Relaxed structures from a DFT study of interstitial C near the interface of SiO2 on 4H-SiC(11-20)

They can include metastable forms and reference structures, such as a clean host or a free molecule. Learned potentials proposed many of the starting structures, and made any amorphous part.

A periodic cell (C81H4O57Si106, charge -1, net moment 1 μB), relaxed in r2SCAN:
248
Lattice="10.6618 0 0 0 10.0772 0 0.455 0.5969 26.1351" pbc="T T T"
C 8.113 2.104 0.519
Si 2.849 0.166 0.643
C 2.836 2.084 0.591
C 6.441 9.517 0.611
Si 8.149 0.198 0.71
Si 4.583 5.179 0.732
C 4.565 7.06 0.67
Si 6.35 7.622 0.675
C 1.124 9.566 0.722
Si 1.033 2.65 0.783
Si 6.341 2.714 0.776
C 0.95 4.541 0.788
C 6.347 4.586 0.825
Si 9.928 5.336 0.806
C 10.047 7.2 0.75
Si 1.165 7.695 0.876
Si 9.036 2.717 2.141
Si 5.472 0.141 2.168
Si 0.169 0.166 2.216
Si 3.707 2.671 2.195
C 3.693 4.556 2.25
C 7.279 7.103 2.226
Si 9.052 7.767 2.244
C 3.705 9.62 2.213
C 9.046 9.654 2.227
C 5.474 2.035 2.263
C 0.138 2.05 2.266
C 9.037 4.607 2.28
Si 1.921 5.178 2.292
Si 7.26 5.219 2.317
Si 3.736 7.722 2.257
C 1.983 7.058 2.361
C 2.808 2.059 3.748
C 8.149 2.082 3.722
C 6.379 9.614 3.728
Si 2.818 0.168 3.753
Si 8.148 0.189 3.764
Si 1.027 2.679 3.799
Si 6.366 2.679 3.788
C 1.029 4.564 3.82
C 6.361 4.57 3.819
Si 4.589 5.2 3.79
Si 9.921 5.21 3.814
C 4.617 7.098 3.783
C 9.923 7.112 3.787
Si 1.041 7.727 3.833
Si 6.386 7.734 3.766
C 1.043 9.61 3.768
Si 0.147 0.159 5.311
Si 5.484 0.167 5.289
C 0.143 2.056 5.33
C 5.478 2.059 5.319
Si 3.7 2.682 5.298
Si 9.03 2.691 5.295
C 3.7 4.571 5.323
C 9.029 4.578 5.337
Si 1.926 5.204 5.344
Si 7.253 5.208 5.342
C 7.26 7.104 5.315
Si 3.708 7.724 5.316
Si 9.035 7.736 5.321
C 3.704 9.613 5.301
C 9.028 9.623 5.304
C 1.932 7.096 5.35
Si 2.811 0.165 6.845
Si 8.138 0.17 6.84
C 2.808 2.06 6.838
C 8.138 2.064 6.84
C 4.593 7.099 6.848
C 6.363 9.615 6.836
Si 1.03 2.685 6.866
Si 6.361 2.684 6.858
C 1.035 4.574 6.875
C 6.363 4.573 6.872
Si 4.589 5.206 6.859
Si 9.921 5.208 6.866
C 9.92 7.104 6.86
Si 1.035 7.729 6.867
Si 6.367 7.729 6.85
C 1.033 9.615 6.855
C 5.469 2.059 8.398
C 10.799 2.064 8.409
Si 3.691 2.683 8.38
Si 9.024 2.689 8.386
C 3.699 4.572 8.396
C 9.031 4.576 8.397
Si 1.925 5.207 8.407
Si 7.256 5.209 8.401
C 1.925 7.103 8.404
C 7.257 7.102 8.386
Si 3.703 7.727 8.38
Si 9.03 7.73 8.392
C 3.694 9.612 8.385
C 9.024 9.618 8.387
Si 5.469 10.239 8.38
Si 10.803 10.249 8.394
C 2.796 2.056 9.91
C 8.129 2.064 9.927
Si 6.352 2.686 9.94
C 1.036 4.575 9.949
C 6.369 4.574 9.94
Si 4.592 5.202 9.93
Si 9.923 5.21 9.926
C 4.595 7.095 9.907
C 9.928 7.103 9.927
Si 1.038 7.73 9.935
Si 6.37 7.729 9.914
C 1.021 9.62 9.937
C 6.353 9.617 9.925
Si 2.799 10.239 9.919
Si 8.132 10.246 9.922
Si 1.022 2.688 9.952
Si 3.675 2.679 11.438
C 7.283 7.104 11.446
Si 3.707 7.713 11.431
C 5.451 2.066 11.487
C 10.78 2.078 11.516
Si 9.009 2.69 11.464
C 3.702 4.561 11.467
C 9.041 4.578 11.463
Si 1.935 5.21 11.483
Si 7.263 5.207 11.467
C 1.932 7.103 11.467
Si 9.054 7.737 11.463
C 3.683 9.602 11.465
C 9.012 9.622 11.462
Si 5.448 10.252 11.462
Si 10.787 10.256 11.475
C 2.74 2.035 12.921
C 4.652 7.036 12.905
C 8.087 2.046 12.998
Si 6.334 2.687 13.043
C 6.382 4.57 13.027
Si 4.6 5.16 13.007
Si 9.954 5.23 12.976
C 9.955 7.113 13.012
Si 1.075 7.744 13.013
Si 6.389 7.739 12.954
C 1.003 9.619 13.016
C 6.311 9.628 12.997
Si 2.771 10.232 12.996
Si 8.088 10.224 12.992
Si 1.022 2.725 13.065
C 1.085 4.622 13.058
Si 3.569 2.595 14.443
Si 8.976 2.731 14.44
Si 3.857 7.682 14.399
C 9.038 4.611 14.487
Si 7.286 5.299 14.503
C 2.075 7.207 14.539
C 7.263 7.158 14.505
Si 9.022 7.702 14.534
C 3.723 9.523 14.49
C 8.991 9.557 14.478
Si 10.7 10.218 14.513
C 5.357 2.039 14.572
C 10.72 2.036 14.589
C 3.726 4.499 14.594
Si 1.993 5.326 14.604
Si 5.45 10.222 14.582
H 8.502 9.937 15.383
H 2.87 2.086 15.639
O 4.755 7.258 15.738
O 0.962 5.056 15.837
O 3.066 9.474 15.823
O 6.197 9.464 15.844
O 5.467 2.694 15.892
O 6.434 5.006 15.87
Si 10.016 5.31 15.923
O 9.699 6.921 15.865
O 0.565 9.475 15.872
O 8.444 2.338 15.962
O 0.335 2.426 16.001
Si 4.984 4.287 15.993
Si 6.291 7.817 15.966
Si 1.784 8.411 15.961
Si 9.677 2.796 16.942
O 9.602 4.416 17.228
O 4.334 4.626 17.422
O 6.928 7.477 17.423
O 1.641 7.613 17.35
O 9.659 2.036 18.334
Si 1.691 7.823 18.945
Si 7.13 8.118 18.905
Si 4.516 4.313 18.987
O 8.565 8.881 18.978
O 5.825 9.054 19.132
O 3.259 8.091 19.232
O 3.923 2.87 19.316
O 6.085 4.316 19.347
O 0.583 8.941 19.34
O 3.739 10.48 19.629
O 1.361 6.5 19.825
Si 9.289 2.109 19.901
O 3.736 5.395 19.874
Si 4.386 9.049 19.863
Si 9.792 9.214 20.006
O 7.734 2.444 20.127
O 7.142 7.058 20.114
O 1.671 1.981 20.248
Si 3.267 1.768 20.267
O 9.649 0.664 20.484
Si 6.841 3.68 20.631
O 10.137 3.231 20.688
Si 2.441 5.741 20.775
Si 0.957 3.006 21.279
O 1.741 4.415 21.345
O 7.699 4.853 21.316
O 9.682 8.375 21.374
O 4.586 8.656 21.417
Si 7.096 6.327 21.555
O 5.775 3.224 21.728
O 3.679 1.797 21.825
O 2.962 6.65 22.017
O 5.574 6.317 22.114
Si 4.372 7.373 22.384
Si 4.979 2.202 22.675
O 7.989 7.012 22.701
O 0.97 2.36 22.755
Si 8.919 8.32 22.793
O 5.894 0.923 22.98
O 7.996 9.598 23.111
Si 7.197 0.678 23.91
O 8.083 2.04 23.909
O 4.421 7.882 23.912
O 4.56 2.912 24.047
O 10.037 3.79 24.038
O 10.013 8.117 23.96
Si 0.855 3.136 24.164
O 2.237 4.002 24.338
O 7.595 4.568 24.437
O 1.619 10.487 24.439
Si 8.65 3.309 24.746
Si 3.647 3.66 25.133
Si 4 8.342 25.398
Si 10.255 8.862 25.366
C 1.086 9.989 25.425
O 6.52 10.48 25.374
O 4.323 5.093 25.54
Si 7.775 5.787 25.522
O 7.46 7.411 25.476
O 9.197 10.102 25.521
O 3.986 9.97 25.553
O 0.708 2.526 25.665
H 6.023 2.882 25.746
O 9.384 5.633 25.702
O 2.485 7.772 25.694
H 1.922 5.535 26.048

A periodic cell (C81H4O57Si106, charge +1, net moment 1 μB), relaxed in r2SCAN:
248
Lattice="10.6618 0 0 0 10.0772 0 0.455 0.5969 26.1351" pbc="T T T"
C 8.116 2.111 0.515
Si 2.882 0.189 0.635
C 2.837 2.088 0.578
C 6.457 9.514 0.598
Si 8.147 0.218 0.719
Si 4.582 5.184 0.72
C 4.561 7.073 0.651
Si 6.353 7.622 0.67
C 1.11 9.564 0.722
Si 1.031 2.64 0.757
Si 6.339 2.722 0.762
C 0.945 4.532 0.778
C 6.346 4.597 0.814
Si 9.921 5.305 0.808
C 10.045 7.184 0.766
Si 1.162 7.656 0.876
Si 9.025 2.717 2.142
Si 0.134 0.173 2.245
Si 5.48 0.154 2.166
C 0.136 2.047 2.247
Si 3.708 2.677 2.192
C 3.691 4.561 2.238
C 7.272 7.104 2.227
Si 3.735 7.715 2.248
C 3.7 9.618 2.198
C 9.033 9.652 2.232
C 5.473 2.041 2.252
C 9.03 4.605 2.281
Si 1.919 5.167 2.288
Si 7.252 5.217 2.315
Si 9.037 7.767 2.266
C 1.982 7.057 2.353
C 2.805 2.061 3.736
C 8.143 2.083 3.719
C 6.371 9.614 3.725
Si 2.818 0.172 3.757
Si 8.14 0.194 3.772
Si 1.026 2.68 3.796
Si 6.36 2.681 3.788
C 1.026 4.565 3.812
C 6.355 4.571 3.814
Si 4.585 5.2 3.79
Si 9.917 5.207 3.819
C 4.614 7.1 3.771
C 9.923 7.111 3.786
Si 1.041 7.721 3.832
Si 6.383 7.73 3.776
C 1.041 9.609 3.757
Si 0.142 0.17 5.316
Si 5.474 0.168 5.293
C 0.138 2.06 5.319
C 5.472 2.06 5.314
Si 3.695 2.684 5.3
Si 9.025 2.693 5.3
C 3.695 4.574 5.317
C 9.025 4.579 5.334
Si 1.921 5.202 5.346
Si 7.248 5.207 5.345
C 1.929 7.098 5.343
C 7.259 7.104 5.311
Si 3.706 7.725 5.316
Si 9.029 7.732 5.329
C 3.698 9.613 5.291
C 9.024 9.623 5.302
Si 2.807 0.169 6.844
Si 8.135 0.173 6.85
C 2.803 2.063 6.832
C 8.134 2.066 6.836
C 4.59 7.101 6.842
C 1.029 9.616 6.847
C 6.359 9.616 6.832
Si 1.026 2.687 6.869
Si 6.356 2.687 6.862
C 1.029 4.575 6.871
C 6.359 4.576 6.868
Si 4.585 5.206 6.863
Si 9.916 5.209 6.872
C 9.92 7.105 6.855
Si 1.035 7.727 6.875
Si 6.365 7.728 6.853
C 5.465 2.064 8.394
C 10.794 2.066 8.404
Si 3.687 2.686 8.383
Si 9.019 2.691 8.392
C 3.695 4.574 8.392
C 9.026 4.578 8.395
Si 1.921 5.207 8.412
Si 7.251 5.209 8.405
C 1.924 7.103 8.399
C 7.255 7.104 8.382
Si 3.7 7.725 8.383
Si 9.029 7.73 8.397
C 3.69 9.613 8.377
C 9.02 9.619 8.382
Si 5.466 10.247 8.385
Si 10.796 10.25 8.397
C 2.792 2.059 9.905
C 8.124 2.066 9.925
Si 6.348 2.688 9.946
C 1.033 4.578 9.946
C 6.363 4.577 9.938
Si 4.588 5.205 9.935
Si 9.92 5.21 9.932
C 4.594 7.098 9.902
C 9.925 7.105 9.924
Si 1.035 7.731 9.939
Si 6.369 7.729 9.922
C 1.017 9.622 9.933
C 6.35 9.618 9.92
Si 2.795 10.244 9.924
Si 8.127 10.248 9.926
Si 1.018 2.69 9.957
Si 3.671 2.681 11.443
C 7.281 7.106 11.445
Si 3.705 7.714 11.436
C 5.447 2.068 11.485
C 10.776 2.082 11.514
Si 9.006 2.693 11.469
C 3.698 4.563 11.465
C 9.036 4.58 11.461
Si 1.932 5.211 11.486
Si 7.259 5.209 11.474
C 1.931 7.105 11.463
Si 9.052 7.737 11.468
C 3.68 9.604 11.458
C 9.009 9.623 11.458
Si 5.445 10.253 11.463
Si 10.784 10.26 11.481
C 2.737 2.037 12.919
C 4.649 7.038 12.904
C 8.085 2.049 12.997
Si 6.332 2.69 13.047
C 6.379 4.572 13.026
Si 4.598 5.161 13.012
Si 9.95 5.233 12.981
C 9.953 7.115 13.01
Si 1.072 7.745 13.018
Si 6.384 7.741 12.959
C 0.999 9.621 13.014
C 6.306 9.632 12.993
Si 2.765 10.235 12.996
Si 8.084 10.229 12.995
Si 1.02 2.727 13.07
C 1.081 4.624 13.056
Si 3.566 2.595 14.448
Si 8.973 2.733 14.447
Si 3.854 7.682 14.402
C 9.035 4.612 14.487
Si 7.285 5.301 14.507
C 2.072 7.209 14.536
C 7.261 7.161 14.504
Si 9.02 7.704 14.538
C 3.72 9.524 14.486
C 8.986 9.559 14.474
Si 10.695 10.221 14.518
C 5.355 2.042 14.575
C 10.718 2.039 14.591
C 3.722 4.5 14.593
Si 1.99 5.328 14.609
Si 5.448 10.224 14.589
H 8.495 9.939 15.378
H 2.863 2.081 15.638
O 4.753 7.26 15.737
O 0.959 5.056 15.837
O 3.058 9.48 15.812
O 6.197 9.464 15.842
O 5.463 2.697 15.89
O 6.43 5.009 15.87
Si 10.013 5.312 15.929
O 9.697 6.923 15.864
O 0.558 9.473 15.871
O 8.443 2.338 15.965
O 0.333 2.429 16
Si 4.981 4.29 15.995
Si 6.288 7.817 15.969
Si 1.779 8.412 15.961
Si 9.675 2.798 16.946
O 9.597 4.418 17.231
O 1.644 7.611 17.346
O 4.331 4.629 17.424
O 6.929 7.475 17.424
O 9.663 2.041 18.341
Si 1.702 7.807 18.941
Si 7.136 8.121 18.902
Si 4.52 4.3 18.983
O 8.579 8.87 18.978
O 5.834 9.062 19.13
O 3.277 8.05 19.229
O 3.954 2.842 19.3
O 6.089 4.323 19.349
O 0.605 8.935 19.349
O 3.704 10.45 19.614
O 1.36 6.487 19.823
Si 4.388 9.035 19.844
Si 9.287 2.102 19.904
O 3.729 5.356 19.895
Si 9.809 9.211 19.993
O 7.732 2.434 20.139
O 7.145 7.07 20.125
Si 3.267 1.754 20.238
O 1.674 1.992 20.239
O 9.653 0.656 20.486
Si 6.846 3.681 20.625
O 10.129 3.214 20.718
Si 2.433 5.729 20.777
Si 0.958 3.003 21.275
O 7.705 4.851 21.322
O 1.722 4.418 21.38
O 9.7 8.38 21.378
O 4.591 8.655 21.408
Si 7.101 6.323 21.551
O 5.781 3.233 21.736
O 3.679 1.779 21.805
O 2.962 6.644 22.018
O 5.584 6.317 22.131
Si 4.373 7.369 22.36
Si 4.973 2.202 22.647
O 7.998 7.005 22.711
O 0.989 2.351 22.767
Si 8.92 8.315 22.771
O 5.885 0.92 22.974
O 8.014 9.589 23.151
Si 7.181 0.678 23.893
O 8.089 2.026 23.921
O 4.411 7.891 23.897
O 4.534 2.89 24.035
O 10.036 3.81 24.048
O 10.024 8.112 23.965
Si 0.858 3.179 24.136
O 2.231 4.05 24.34
O 7.591 4.566 24.436
O 1.486 10.297 24.388
Si 8.646 3.309 24.732
Si 3.648 3.677 25.106
Si 3.996 8.347 25.37
Si 10.138 8.769 25.403
O 6.515 10.466 25.369
O 4.327 5.1 25.53
Si 7.776 5.79 25.508
O 7.498 7.43 25.482
C 1.114 10.029 25.486
O 3.932 9.989 25.516
O 9.276 10.124 25.548
O 0.757 2.482 25.614
H 6.026 2.881 25.732
O 9.385 5.646 25.694
O 2.463 7.796 25.674
H 1.909 5.528 26.033

A periodic cell (C81H4O57Si106, charge +1, net moment 1 μB), relaxed in r2SCAN:
248
Lattice="10.6618 0 0 0 10.0772 0 0.455 0.5969 26.1351" pbc="T T T"
C 8.15 2.091 0.512
Si 2.821 0.184 0.629
C 2.854 2.091 0.586
C 4.587 7.091 0.598
C 6.481 9.542 0.622
Si 8.21 0.18 0.714
Si 4.588 5.199 0.697
Si 1.043 2.6 0.761
Si 6.368 2.72 0.755
C 0.962 4.501 0.775
C 6.374 4.632 0.788
C 9.995 7.149 0.766
Si 6.354 7.68 0.759
Si 1.084 7.768 0.77
Si 9.962 5.281 0.853
C 1.146 9.584 0.931
Si 5.484 0.177 2.177
C 5.491 2.067 2.249
Si 3.716 2.69 2.186
Si 9.041 2.712 2.163
C 3.707 4.582 2.225
Si 3.713 7.735 2.226
C 3.717 9.633 2.192
Si 0.152 0.191 2.301
C 0.14 2.066 2.271
C 9.031 4.6 2.297
Si 1.926 5.191 2.267
Si 7.264 5.232 2.33
C 1.946 7.086 2.277
C 7.274 7.118 2.268
Si 9.056 7.774 2.298
C 9.044 9.657 2.266
C 2.818 2.075 3.736
C 8.147 2.088 3.732
C 6.372 9.63 3.738
Si 2.825 0.179 3.76
Si 8.143 0.2 3.789
Si 1.037 2.698 3.803
Si 6.369 2.693 3.795
C 1.041 4.583 3.809
C 6.359 4.583 3.814
Si 4.586 5.214 3.786
Si 9.929 5.214 3.832
C 4.602 7.113 3.759
C 9.933 7.115 3.804
Si 1.055 7.734 3.813
Si 6.372 7.748 3.802
C 1.05 9.621 3.817
Si 0.151 0.18 5.346
Si 5.477 0.181 5.305
C 0.146 2.074 5.33
C 5.478 2.072 5.319
Si 3.7 2.695 5.302
Si 9.033 2.7 5.31
C 3.702 4.585 5.316
C 9.03 4.588 5.342
Si 1.929 5.215 5.346
C 1.933 7.109 5.337
C 7.26 7.115 5.324
Si 3.706 7.737 5.315
Si 9.035 7.744 5.342
C 3.706 9.625 5.3
C 9.03 9.633 5.32
Si 7.254 5.218 5.35
C 2.809 2.073 6.837
C 8.139 2.075 6.846
C 4.594 7.111 6.842
C 6.364 9.626 6.843
Si 2.811 0.178 6.852
Si 8.139 0.181 6.863
Si 1.032 2.698 6.876
Si 6.362 2.696 6.868
C 1.036 4.586 6.874
C 6.364 4.585 6.871
Si 4.59 5.215 6.864
Si 9.923 5.218 6.88
C 9.925 7.114 6.866
Si 1.04 7.737 6.876
Si 6.367 7.738 6.863
C 1.034 9.625 6.872
C 5.47 2.072 8.4
C 10.8 2.075 8.412
Si 3.692 2.694 8.387
Si 9.024 2.699 8.401
C 3.7 4.583 8.395
C 9.031 4.586 8.403
Si 1.926 5.216 8.415
Si 7.256 5.217 8.411
C 1.928 7.111 8.402
C 7.259 7.112 8.39
Si 3.703 7.734 8.386
Si 9.034 7.739 8.406
C 3.695 9.622 8.386
C 9.024 9.627 8.395
Si 5.47 10.255 8.393
Si 10.801 10.258 8.412
C 2.796 2.066 9.911
C 8.128 2.073 9.934
C 6.367 4.583 9.943
Si 4.592 5.211 9.938
Si 9.924 5.217 9.94
C 4.598 7.105 9.906
C 9.93 7.112 9.933
Si 1.039 7.738 9.943
Si 6.372 7.736 9.928
C 1.021 9.629 9.946
C 6.354 9.625 9.929
Si 2.799 10.25 9.931
Si 8.13 10.255 9.936
Si 1.022 2.698 9.964
Si 6.353 2.695 9.952
C 1.037 4.585 9.951
Si 3.675 2.687 11.448
Si 3.708 7.72 11.438
C 5.452 2.073 11.491
C 10.78 2.087 11.521
Si 9.01 2.698 11.478
C 3.702 4.569 11.469
C 9.04 4.586 11.469
Si 1.935 5.217 11.491
Si 7.263 5.214 11.479
C 1.934 7.111 11.468
C 7.285 7.111 11.451
Si 9.055 7.742 11.475
C 3.684 9.61 11.466
C 9.013 9.629 11.468
Si 5.448 10.259 11.47
Si 10.788 10.265 11.491
C 2.74 2.041 12.924
C 4.652 7.042 12.906
C 8.09 2.054 13.008
C 6.382 4.576 13.031
Si 4.601 5.165 13.016
Si 9.953 5.237 12.988
C 9.955 7.119 13.018
Si 1.074 7.75 13.022
Si 6.387 7.745 12.963
C 1.002 9.626 13.024
C 6.309 9.636 13
Si 2.768 10.239 13.002
Si 8.087 10.233 13.004
Si 1.024 2.731 13.076
Si 6.336 2.694 13.053
C 1.084 4.628 13.061
Si 3.853 7.685 14.401
Si 3.569 2.598 14.452
Si 8.978 2.736 14.459
C 9.037 4.615 14.497
Si 7.286 5.303 14.513
C 2.073 7.211 14.537
C 7.263 7.163 14.507
Si 9.021 7.707 14.546
C 3.722 9.527 14.491
C 8.989 9.563 14.484
Si 10.699 10.224 14.527
C 5.358 2.045 14.58
C 10.724 2.042 14.599
C 3.724 4.503 14.598
Si 1.992 5.331 14.612
Si 5.45 10.227 14.594
H 8.497 9.942 15.388
H 2.868 2.084 15.643
O 4.749 7.258 15.736
O 0.962 5.061 15.842
O 3.061 9.48 15.819
O 6.197 9.463 15.848
O 5.467 2.7 15.895
O 6.429 5.013 15.876
Si 10.016 5.316 15.936
O 9.697 6.926 15.873
O 0.561 9.472 15.881
O 8.455 2.339 15.982
O 0.346 2.432 16.008
Si 4.981 4.292 15.999
Si 6.284 7.815 15.965
Si 1.782 8.411 15.963
Si 9.692 2.801 16.957
O 9.608 4.42 17.242
O 1.65 7.595 17.341
O 4.325 4.62 17.43
O 6.913 7.461 17.421
O 9.697 2.044 18.355
Si 1.692 7.767 18.937
Si 7.103 8.115 18.892
Si 4.512 4.257 18.981
O 8.551 8.852 18.973
O 5.804 9.065 19.106
O 3.27 7.989 19.241
O 4.011 2.765 19.265
O 0.583 8.888 19.336
O 6.079 4.317 19.357
O 3.63 10.392 19.64
O 1.34 6.444 19.813
Si 4.367 9 19.84
Si 9.293 2.074 19.911
O 3.68 5.258 19.915
Si 9.791 9.174 19.978
O 7.737 2.419 20.117
O 7.09 7.067 20.118
Si 3.274 1.733 20.23
O 1.69 2.027 20.23
O 9.649 0.618 20.48
Si 6.856 3.665 20.614
O 10.116 3.163 20.773
Si 2.4 5.695 20.789
Si 0.957 2.981 21.304
O 7.707 4.849 21.3
O 1.667 4.419 21.44
O 9.665 8.329 21.359
O 4.616 8.613 21.393
Si 7.046 6.298 21.53
O 5.816 3.211 21.745
O 3.698 1.782 21.794
O 2.938 6.63 22.008
O 5.533 6.249 22.113
O 1.747 9.402 22.233
Si 4.355 7.338 22.35
Si 4.986 2.195 22.651
O 7.895 7.008 22.711
Si 8.88 8.275 22.743
O 1.031 2.279 22.777
O 5.884 0.903 22.984
O 8.011 9.568 23.158
C 1.566 9.721 23.298
Si 7.179 0.658 23.901
O 8.104 1.991 23.937
O 4.411 7.888 23.878
O 4.553 2.885 24.038
O 9.923 7.995 23.976
O 10.084 3.737 24.063
Si 0.9 3.093 24.159
O 2.244 4.006 24.347
O 7.658 4.547 24.429
Si 8.693 3.259 24.745
Si 3.663 3.661 25.119
Si 3.959 8.385 25.335
O 6.526 10.428 25.379
O 4.344 5.095 25.516
Si 7.869 5.737 25.518
Si 9.508 8.36 25.475
O 3.891 10.02 25.48
O 0.819 2.368 25.619
O 7.841 7.555 25.592
O 2.428 7.848 25.616
O 9.324 9.97 25.597
H 6.055 2.894 25.719
O 9.463 5.592 25.695
H 1.9 5.518 26.024

A periodic cell (C81H4O57Si106), relaxed in r2SCAN:
248
Lattice="10.6618 0 0 0 10.0772 0 0.455 0.5969 26.1351" pbc="T T T"
C 8.072 2.137 0.527
Si 2.647 0.114 0.559
C 2.759 2.048 0.564
Si 6.32 7.616 0.644
C 0.903 9.451 0.645
C 6.438 9.511 0.568
Si 8.12 0.245 0.727
Si 0.967 2.615 0.73
Si 4.538 5.178 0.716
C 4.52 7.069 0.656
Si 6.297 2.727 0.76
C 0.888 4.514 0.756
C 6.301 4.595 0.807
Si 9.879 5.344 0.778
C 10.025 7.199 0.767
Si 1.14 7.653 0.896
Si 5.402 0.135 2.122
Si 8.989 2.72 2.136
C 3.606 9.603 2.148
Si 0.088 0.12 2.189
C 0.086 2.02 2.229
C 5.423 2.024 2.239
Si 3.652 2.64 2.164
C 3.646 4.53 2.227
C 7.235 7.097 2.211
Si 3.686 7.703 2.243
Si 9.01 7.759 2.241
C 8.968 9.645 2.247
C 8.995 4.609 2.265
Si 1.874 5.141 2.271
Si 7.215 5.213 2.3
C 1.957 7.015 2.365
Si 2.763 0.147 3.728
C 2.76 2.04 3.727
C 8.098 2.075 3.716
C 6.308 9.604 3.706
Si 8.085 0.181 3.762
Si 0.979 2.655 3.771
Si 6.314 2.666 3.771
C 0.983 4.541 3.803
C 6.314 4.558 3.803
Si 4.542 5.182 3.77
Si 9.878 5.2 3.801
C 4.578 7.085 3.766
C 9.881 7.1 3.787
Si 1.003 7.703 3.819
Si 6.343 7.72 3.755
C 0.99 9.591 3.752
Si 0.1 0.152 5.297
Si 5.428 0.152 5.273
C 0.097 2.043 5.311
C 5.432 2.046 5.307
Si 3.653 2.667 5.281
Si 8.985 2.679 5.286
C 3.657 4.557 5.309
C 8.988 4.566 5.326
Si 1.882 5.184 5.328
Si 7.211 5.194 5.327
C 1.891 7.081 5.341
C 7.221 7.092 5.302
Si 3.668 7.708 5.301
Si 8.992 7.72 5.317
C 3.654 9.597 5.279
C 8.977 9.61 5.3
Si 8.099 0.159 6.839
C 2.768 2.048 6.827
C 8.099 2.053 6.834
Si 6.321 2.673 6.848
Si 4.551 5.191 6.847
C 4.556 7.087 6.837
Si 6.331 7.715 6.838
C 0.991 9.602 6.843
C 6.321 9.603 6.824
Si 2.77 10.23 6.828
Si 0.99 2.671 6.853
C 0.995 4.56 6.865
C 6.326 4.562 6.86
Si 9.883 5.196 6.857
C 9.886 7.092 6.852
Si 1.001 7.713 6.864
C 5.435 2.05 8.39
C 10.765 2.053 8.401
Si 3.657 2.671 8.371
Si 8.989 2.677 8.381
C 3.666 4.561 8.387
C 8.998 4.566 8.39
Si 1.891 5.193 8.399
Si 7.222 5.196 8.392
C 1.895 7.09 8.396
C 7.225 7.091 8.377
Si 3.671 7.711 8.374
Si 9.001 7.717 8.387
C 3.659 9.6 8.372
C 8.989 9.606 8.38
Si 5.436 10.233 8.373
Si 10.767 10.236 8.387
C 2.768 2.046 9.905
C 8.1 2.054 9.922
Si 0.994 2.677 9.948
Si 6.323 2.675 9.936
C 1.01 4.565 9.943
C 6.34 4.564 9.933
Si 4.564 5.192 9.925
Si 9.896 5.197 9.921
C 4.57 7.086 9.902
C 9.902 7.093 9.921
Si 1.012 7.718 9.933
Si 6.345 7.716 9.915
C 0.993 9.61 9.931
C 6.325 9.606 9.917
Si 2.771 10.23 9.916
Si 8.103 10.236 9.919
Si 3.651 2.669 11.438
C 7.262 7.095 11.446
Si 3.688 7.702 11.436
C 5.427 2.056 11.483
C 10.757 2.07 11.514
Si 8.986 2.681 11.46
C 3.68 4.552 11.465
C 9.018 4.569 11.456
Si 1.914 5.199 11.48
Si 7.24 5.197 11.464
C 1.913 7.093 11.464
Si 9.034 7.725 11.461
C 3.661 9.592 11.458
C 8.99 9.612 11.456
Si 5.426 10.241 11.459
Si 10.767 10.247 11.478
C 2.723 2.026 12.922
C 4.635 7.028 12.912
C 8.068 2.038 12.991
Si 6.316 2.679 13.04
C 6.365 4.563 13.022
Si 4.584 5.15 13.01
Si 9.939 5.222 12.971
C 9.942 7.105 13.006
Si 1.063 7.734 13.021
Si 6.371 7.73 12.963
C 0.987 9.61 13.016
C 6.291 9.621 12.993
Si 2.754 10.222 12.997
Si 8.07 10.218 12.991
Si 1.005 2.715 13.067
C 1.07 4.613 13.056
Si 3.555 2.586 14.448
Si 8.958 2.723 14.436
Si 3.856 7.671 14.421
C 9.028 4.603 14.478
Si 7.281 5.295 14.497
C 2.067 7.199 14.549
C 7.254 7.155 14.512
Si 9.013 7.694 14.533
C 3.713 9.513 14.49
C 8.977 9.549 14.472
Si 10.686 10.208 14.519
C 5.344 2.031 14.572
C 10.702 2.026 14.589
C 3.715 4.49 14.602
Si 1.981 5.318 14.611
Si 5.441 10.213 14.59
H 8.485 9.926 15.377
H 2.856 2.073 15.642
O 0.949 5.042 15.839
O 4.766 7.261 15.76
O 3.05 9.476 15.817
O 6.197 9.464 15.849
O 5.462 2.685 15.885
O 6.44 4.996 15.863
Si 10.003 5.302 15.921
O 9.696 6.914 15.857
O 0.549 9.457 15.874
O 8.418 2.333 15.951
O 0.309 2.421 16
Si 4.991 4.279 15.994
Si 6.306 7.819 16.002
Si 1.777 8.403 15.977
Si 9.645 2.793 16.938
O 9.576 4.412 17.222
O 4.401 4.63 17.442
O 1.675 7.621 17.378
O 6.989 7.51 17.459
O 9.611 2.037 18.329
Si 4.628 4.311 18.999
Si 1.786 7.846 18.973
Si 7.241 8.144 18.954
O 8.687 8.894 19.032
O 3.374 8.076 19.209
O 5.933 9.083 19.162
O 4.113 2.828 19.293
O 6.187 4.395 19.4
O 0.693 8.981 19.369
O 3.787 10.456 19.66
Si 9.324 2.147 19.91
O 3.792 5.345 19.884
O 1.461 6.545 19.891
Si 4.482 9.043 19.868
Si 9.913 9.261 20.057
Si 3.367 1.784 20.239
O 1.778 2.05 20.207
O 7.787 2.49 20.223
O 7.293 7.132 20.214
O 9.741 0.721 20.501
O 10.221 3.28 20.628
Si 6.929 3.766 20.701
Si 2.535 5.739 20.807
Si 1.024 3.036 21.244
O 1.79 4.443 21.395
O 7.837 4.907 21.378
O 4.699 8.633 21.415
O 9.87 8.499 21.478
Si 7.332 6.41 21.666
O 3.753 1.855 21.804
O 5.843 3.339 21.802
O 3.147 6.586 22.045
O 1.965 9.473 22.087
O 5.823 6.421 22.273
Si 4.52 7.372 22.408
Si 5.042 2.256 22.671
O 0.973 2.354 22.724
O 8.325 7.034 22.794
O 5.951 0.957 22.931
Si 9.156 8.427 22.926
C 1.868 9.848 23.145
O 8.07 9.591 23.19
Si 7.219 0.688 23.896
O 8.1 2.05 23.92
O 4.431 7.912 23.922
O 10.027 3.82 24.035
O 4.543 2.88 24.061
Si 0.838 3.164 24.117
O 10.312 8.483 24.093
O 2.22 4.021 24.305
O 7.561 4.564 24.424
Si 8.639 3.331 24.748
Si 3.611 3.646 25.119
O 6.499 10.469 25.34
O 7.408 7.413 25.443
Si 3.942 8.339 25.384
O 4.284 5.076 25.534
Si 7.729 5.795 25.496
O 3.846 9.975 25.472
O 0.738 2.433 25.566
Si 10.505 9.156 25.587
O 9.364 10.298 25.57
H 5.997 2.875 25.729
O 9.337 5.647 25.676
O 2.429 7.754 25.678
H 1.868 5.511 26.02
